Simulation summary

Task: estimate the DFT-r2SCAN result for a Cu_{i}⁰ center in orthorhombic Ba2O6SnTi (space group Amm2) (relative to the pure elements, supercell of 30 atoms).
Answer: formation energy 4.96 eV

Task: estimate the rMS-RPBEl result for a v_{P}⁰ center in hexagonal As2In3P (space group P63mc) (relative to the pure elements, supercell of 36 atoms) (remark: doubtful: it includes the strain energy of another functional's geometry).
Answer: formation energy 2.15 eV